crystal, system, theory, remark, result
La-substituted wurtzite GaN (41.7% cation-site substitution), "stress-free, one quasi-random Ga28La20N48 cell, single domain", DFT-PBEsol, not checked against measurements, "stress-form piezoelectric constant (e33) 1.37 C/m²; stress-form piezoelectric constant (e31) -0.91 C/m²; stress-form piezoelectric constant (e15) -0.70 C/m²; effective piezoelectric stress coefficient e31,f of a clamped film -1.64 C/m²"
Y-substituted wurtzite AlN (33.3% cation-site substitution), "(0001) film at -3% biaxial strain, one quasi-random Al32Y16N48 cell, single domain", DFT (r2SCAN), not checked against measurements, "stress-form piezoelectric constant (e33) 1.28 C/m²; stress-form piezoelectric constant (e31) -0.93 C/m²; stress-form piezoelectric constant (e15) -0.76 C/m²; effective piezoelectric stress coefficient e31,f of a clamped film -1.53 C/m²"
"polar orthorhombic (Pca21) ZrO2 with Gd on 12.5% of the cation sites, Ge on 6.25% of the cation sites and compensating vacancies on 3.12% of the O sites", "stress-free, one quasi-random Zr26Gd4Ge2O62 cell, single domain, axis 1 the long one and 3 along the polarization as counted from fluorite", hybrid DFT (HSE06), not checked against measurements; the polar phase is strongly distorted; functionals disagree widely, stress-form piezoelectric constant (e33) -0.57 C/m²
Li/Al co-substituted wurtzite ZnO with cation-site fractions of 8.33% Li and 8.33% Al, "stress-free, one quasi-random Zn40Li4Al4O48 cell, single domain", DFT-PBEsol, not checked against measurements, "stress-form piezoelectric constant (e33) 1.17 C/m²; stress-form piezoelectric constant (e31) -0.64 C/m²; stress-form piezoelectric constant (e15) -0.46 C/m²; effective piezoelectric stress coefficient e31,f of a clamped film -1.23 C/m²"
Zn/Ti co-substituted wurtzite AlN with cation-site fractions of 25% Zn and 25% Ti, "stress-free, one quasi-random Al24Zn12Ti12N48 cell, single domain", hybrid DFT (HSE06), not checked against measurements, "stress-form piezoelectric constant (e33) 1.52 C/m²; stress-form piezoelectric constant (e31) -0.44 C/m²; stress-form piezoelectric constant (e15) -0.18 C/m²; effective piezoelectric stress coefficient e31,f of a clamped film -1.15 C/m²"
Ca/Ti co-substituted wurtzite AlN with cation-site fractions of 16.7% Ca and 16.7% Ti, "(0001) film at +3% biaxial strain, one quasi-random Al32Ca8Ti8N48 cell, single domain", DFT (r2SCAN), not checked against measurements, "stress-form piezoelectric constant (e33) 2.10 C/m²; stress-form piezoelectric constant (e31) -0.32 C/m²; stress-form piezoelectric constant (e15) -0.08 C/m²; effective piezoelectric stress coefficient e31,f of a clamped film -1.48 C/m²"
Mg/V co-substituted wurtzite AlN with cation-site fractions of 4.17% Mg and 2.08% V, "stress-free, one quasi-random Al45Mg2VN48 cell, single domain", DFT-PBEsol, not checked against measurements, "stress-form piezoelectric constant (e33) 1.64 C/m²; stress-form piezoelectric constant (e31) -0.63 C/m²; stress-form piezoelectric constant (e15) -0.32 C/m²; effective piezoelectric stress coefficient e31,f of a clamped film -1.17 C/m²"
hexagonal wurtzite GaN with a cation-site Zn fraction of 4.17% and an anion-site O fraction of 4.17%, "stress-free, one quasi-random Ga46Zn2N46O2 cell, single domain", DFT (LDA), not checked against measurements, "stress-form piezoelectric constant (e33) 0.83 C/m²; stress-form piezoelectric constant (e31) -0.46 C/m²; stress-form piezoelectric constant (e15) -0.32 C/m²; effective piezoelectric stress coefficient e31,f of a clamped film -0.67 C/m²"
Sr/Hf co-substituted wurtzite GaN with cation-site fractions of 12.5% Sr and 12.5% Hf, "stress-free, one quasi-random Ga36Sr6Hf6N48 cell, single domain", DFT-PBEsol, not checked against measurements, "stress-form piezoelectric constant (e33) 0.95 C/m²; stress-form piezoelectric constant (e31) -0.42 C/m²; stress-form piezoelectric constant (e15) -0.29 C/m²; effective piezoelectric stress coefficient e31,f of a clamped film -0.81 C/m²"
Zn/Zr co-substituted wurtzite GaN with cation-site fractions of 12.5% Zn and 12.5% Zr, "stress-free, one quasi-random Ga36Zn6Zr6N48 cell, single domain", DFT-PBEsol, not checked against measurements, "stress-form piezoelectric constant (e33) 1.70 C/m²; stress-form piezoelectric constant (e31) -0.61 C/m²; stress-form piezoelectric constant (e15) -0.27 C/m²; effective piezoelectric stress coefficient e31,f of a clamped film -1.32 C/m²"
ZrO2 (polar orthorhombic Pca2₁) doped with Sr on 3.12% of the cation sublattice and charge-balanced by vacancies on 1.56% of O sites, "(001) film at +2% biaxial strain, one quasi-random Zr31SrO63 cell, single domain, axis 1 the long one and 3 along the polarization as counted from fluorite", DFT (r2SCAN), not checked against measurements, stress-form piezoelectric constant (e33) -2.08 C/m²; stress-form piezoelectric constant (e31) -3.36 C/m²; stress-form piezoelectric constant (e32) -2.39 C/m²; stress-form piezoelectric constant (e15) -0.66 C/m²; stress-form piezoelectric constant (e24) 0.45 C/m²
Nd-substituted wurtzite GaN (8.33% cation-site substitution), "stress-free, one quasi-random Ga44Nd4N48 cell, single domain", DFT-PBEsol, not checked against measurements, "stress-form piezoelectric constant (e33) 0.97 C/m²; stress-form piezoelectric constant (e31) -0.48 C/m²; stress-form piezoelectric constant (e15) -0.31 C/m²; effective piezoelectric stress coefficient e31,f of a clamped film -0.79 C/m²"
Zn/Hf co-substituted wurtzite GaN with cation-site fractions of 12.5% Zn and 12.5% Hf, "stress-free, one quasi-random Ga36Zn6Hf6N48 cell, single domain", r2SCAN+rVV10, not checked against measurements, "stress-form piezoelectric constant (e33) 1.47 C/m²; stress-form piezoelectric constant (e31) -0.57 C/m²; stress-form piezoelectric constant (e15) -0.28 C/m²; effective piezoelectric stress coefficient e31,f of a clamped film -1.15 C/m²"
ZrO2 (polar orthorhombic Pca2₁) doped with Fe on 12.5% of the cation sublattice and charge-balanced by vacancies on 3.12% of O sites, "stress-free, one quasi-random Zr28Fe4O62 cell, single domain, axis 1 the long one and 3 along the polarization as counted from fluorite", r2SCAN+rVV10, not checked against measurements, stress-form piezoelectric constant (e33) -1.48 C/m²; stress-form piezoelectric constant (e31) -1.44 C/m²; stress-form piezoelectric constant (e32) -1.98 C/m²; stress-form piezoelectric constant (e15) -0.13 C/m²; stress-form piezoelectric constant (e24) 0.71 C/m²
polar Pca2₁ phase of ZrO2 with 6.25 cat.% Y and 6.25 cat.% Nb, "stress-free, one quasi-random Zr28Y2Nb2O64 cell, single domain, axis 1 the long one and 3 along the polarization as counted from fluorite", r2SCAN+rVV10, not checked against measurements, stress-form piezoelectric constant (e33) -1.75 C/m²; stress-form piezoelectric constant (e31) -1.87 C/m²; stress-form piezoelectric constant (e32) -1.97 C/m²; stress-form piezoelectric constant (e15) -0.27 C/m²; stress-form piezoelectric constant (e24) 0.79 C/m²
"polar orthorhombic (Pca21) ZrO2 with Y on 6.25% of the cation sites, compensating vacancies on 1.56% of the O sites and uncompensated vacancies on 1.56% of the O sites", "stress-free, one quasi-random Zr30Y2O62 cell, single domain, axis 1 the long one and 3 along the polarization as counted from fluorite", DFT (r2SCAN), not checked against measurements, stress-form piezoelectric constant (e33) -1.37 C/m²; stress-form piezoelectric constant (e31) -1.17 C/m²; stress-form piezoelectric constant (e32) -1.56 C/m²; stress-form piezoelectric constant (e15) -0.16 C/m²; stress-form piezoelectric constant (e24) 0.76 C/m²
wurtzite Al0.83Sc0.17N with La on 12.5% of the cation sites, "stress-free, one quasi-random Al34Sc8La6N48 cell, single domain", DFT (LDA), not checked against measurements, "stress-form piezoelectric constant (e33) 2.28 C/m²; stress-form piezoelectric constant (e31) -0.74 C/m²; stress-form piezoelectric constant (e15) -0.53 C/m²; effective piezoelectric stress coefficient e31,f of a clamped film -1.96 C/m²"
ferroelectric orthorhombic (Pca2_1) Hf0.5Zr0.5O2 with 1.56% uncompensated oxygen vacancies (per O site), "stress-free, one quasi-random Hf16Zr16O63 cell, single domain, axis 1 the long one and 3 along the polarization as counted from fluorite", r2SCAN+rVV10, not checked against measurements, stress-form piezoelectric constant (e33) -1.69 C/m²; stress-form piezoelectric constant (e31) -1.51 C/m²; stress-form piezoelectric constant (e32) -1.63 C/m²; stress-form piezoelectric constant (e15) -0.22 C/m²; stress-form piezoelectric constant (e24) 0.68 C/m²
HfO2 (polar orthorhombic Pca2₁) doped with Lu on 6.25% of the cation sublattice and charge-balanced by vacancies on 1.56% of O sites, "stress-free, one quasi-random Hf30Lu2O63 cell, single domain, axis 1 the long one and 3 along the polarization as counted from fluorite", hybrid DFT (HSE06), not checked against measurements, stress-form piezoelectric constant (e33) -1.16 C/m²; stress-form piezoelectric constant (e31) -1.60 C/m²; stress-form piezoelectric constant (e32) -1.30 C/m²; stress-form piezoelectric constant (e15) -0.26 C/m²; stress-form piezoelectric constant (e24) 0.52 C/m²
polar orthorhombic (Pca21) HfO2 with Ca on 9.38% of the cation sites and compensating vacancies on 4.69% of the O sites, "stress-free, one quasi-random Hf29Ca3O61 cell, single domain, axis 1 the long one and 3 along the polarization as counted from fluorite", DFT (r2SCAN), not checked against measurements; the polar phase is strongly distorted; a more distorted form of the stress-free polar phase is lower, stress-form piezoelectric constant (e33) -0.45 C/m²; stress-form piezoelectric constant (e31) -0.08 C/m²; stress-form piezoelectric constant (e32) -1.20 C/m²; stress-form piezoelectric constant (e15) 0.22 C/m²; stress-form piezoelectric constant (e24) 0.52 C/m²
HfO2 (polar orthorhombic Pca2₁) doped with Gd on 6.25% of the cation sublattice and charge-balanced by vacancies on 1.56% of O sites, "(111) film at +3% biaxial strain, one quasi-random Hf30Gd2O63 cell, single domain, axis 1 the long one and 3 along the polarization as counted from fluorite", r2SCAN+rVV10, not checked against measurements; functionals disagree widely, stress-form piezoelectric constant (e33) -2.19 C/m²
Ca-substituted wurtzite ZnO (25% cation-site substitution), "(0001) film at -1% biaxial strain, one quasi-random Zn36Ca12O48 cell, single domain", DFT (r2SCAN), not checked against measurements, "stress-form piezoelectric constant (e33) 1.57 C/m²; stress-form piezoelectric constant (e31) -0.66 C/m²; stress-form piezoelectric constant (e15) -0.48 C/m²; effective piezoelectric stress coefficient e31,f of a clamped film -1.74 C/m²"
anion-doped polar o-ZrO2 with 3.12% of the anion sites occupied by N and 1.56% of the O sites vacant as charge compensation, "stress-free, Zr32O61N2 cell, single domain, axis 1 the long one and 3 along the polarization as counted from fluorite", DFT-PBEsol, not checked against measurements, stress-form piezoelectric constant (e33) -1.19 C/m²; stress-form piezoelectric constant (e31) -1.24 C/m²; stress-form piezoelectric constant (e32) -1.56 C/m²; stress-form piezoelectric constant (e15) -0.19 C/m²; stress-form piezoelectric constant (e24) 0.74 C/m²
ZrO2 (polar orthorhombic Pca2₁) doped with Zn on 3.12% of the cation sublattice and charge-balanced by vacancies on 1.56% of O sites, "(111) film at +2% biaxial strain, one quasi-random Zr31ZnO63 cell, single domain, axis 1 the long one and 3 along the polarization as counted from fluorite", DFT-PBEsol, not checked against measurements, stress-form piezoelectric constant (e33) -1.23 C/m²; stress-form piezoelectric constant (e31) -2.16 C/m²; stress-form piezoelectric constant (e32) -1.98 C/m²; stress-form piezoelectric constant (e15) -0.31 C/m²; stress-form piezoelectric constant (e24) 0.80 C/m²